DFT results

When O substituting for N in Hf3Zr3C4N2 in P-3m1 (1 in 6) is calculated with r2SCAN, the unit cell dimension a is 3.283 Å, the c is 16.08 Å, the mean dopant-site bond length (CN = 6) is 2.401 Å and the relative change in mean atomic volume is 0.149 %. When a sheet of InSbSe in Pm (1 layer) is calculated with PET-OMAD-S+D3(BJ) (machine-learned potential), the ΔEf is -0.06 eV atom⁻¹.